rearranged bare monoclinic HfO2(001) after adsorption of 11.4 HF/nm², reaction HF(g) → HF(surface, split or whole), 1.05 nm² cell; rev-vdW-DF2//r2SCAN+rVV10 (remark: not checked against measurements; a rebuilt layer, which a real surface needn't reach); mean reaction energy (from zero up to this coverage): -1.58 eV; mean reaction energy (from 8.5 per nm² up to this coverage): -1.11 eV
CF3COOH adsorbed on dried amorphous SiO2, with strained, exposed Si and 1.4 free OH per nm², coverage 0.69 per nm², intact; r2SCAN+rVV10 (remark: one small patch, and a learned potential made the glass; the surface is metastable, as it has a lower form; at best metastable, as a reacted form is lower in r2SCAN+rVV10); net Bader charge on the adsorbate: -0.03 e; vacuum level shift on adsorption: -0.71 eV
ZrF4(100) in the β phase, reaction Zr(TMEDA)* + 4 F* → Zr vacancy + ZrF4(TMEDA)(g) (TMEDA = tetramethylethylenediamine) at a top Zr atom (originally bonded to 6 F), 1.54 nm² cell; RPBE//r2SCAN+rVV10 (remark: not checked against measurements); desorption energy of the etch product: -0.64 eV
the gas-phase reaction AlMe2Br → AlMe2 + Br; CCSD(T)//PBE0-D3(BJ) (remark: not checked against measurements); bond dissociation enthalpy at 298 K: 444.1 kJ/mol
Si dangling bond (two Si and one O back bonds) near the interface of HfO2 on Si(001) with a SiO2 interlayer, 0.6 Å into the Si from interface 1, the upper (001) face of Si against SiO2, total charge 0, reaction: Si• + HF → Si-F + H; HISS (remark: one path at one site in one model; the molecule starts bonded to another atom; the released atom ends up bonded, not free; not checked against measurements); forward barrier: 2.03 eV; reaction energy (final less initial state): 0.16 eV
gas-phase reaction AlCl2(OSiH3) → AlCl(OSiH3) + Cl; a collision-limit estimate on CCSD(T)//PBE0-D3(BJ) (remark: not checked against measurements); log10 of an upper bound on the high-pressure rate constant in s⁻¹ (200 °C): -36.1; log10 of an upper bound on the high-pressure rate constant in s⁻¹ (300 °C): -26.8; log10 of an upper bound on the high-pressure rate constant in s⁻¹ (400 °C): -20.2
amorphous Ta2O5 with 4.7 OH/nm², (ethylcyclopentadienyl)(pyrrolyl)ruthenium adsorbed, 1.27 nm² cell; transition-state theory on optB88-vdW//r2SCAN+rVV10 (remark: not checked against measurements; one patch of a glass that a learned potential made; the slab has a lower form); Arrhenius activation energy of molecular desorption (250 °C): 2.01 eV; log10 of the rate constant of molecular desorption in s⁻¹ (150 °C): -5.2; log10 of the rate constant of molecular desorption in s⁻¹ (250 °C): -0.6; log10 of the rate constant of molecular desorption in s⁻¹ (350 °C): 2.5; log10 of the rate constant of molecular desorption in s⁻¹ (450 °C): 4.7
β-Si3N4(0001) with mixed OH/NH termination (6.0 and 6.0 groups per nm², respectively), RuO4 adsorbed, 1.50 nm² cell, gas at 10 Pa; transition-state theory on optB88-vdW//r2SCAN+rVV10 (remark: not checked against measurements; the slab has a lower form); log10 of the equilibrium fractional coverage by the intact molecule, ignoring reactions (250 °C): -7.7